First-principles data

Calculations on pyrrole adsorbed on bare W(110) (coverage 0.88 per nm², intact) with r2SCAN+rVV10 yield a length of the shortest adsorbate-to-surface C-W bond of 2.19 angstrom, a length of the shortest adsorbate-to-surface N-W bond of 2.21 angstrom, a maximum change in C–C bond length upon adsorption of 0.119 angstrom, a largest change in C-N bond length on adsorption of 0.106 angstrom and a largest change in N-H bond length on adsorption of 0.013 angstrom.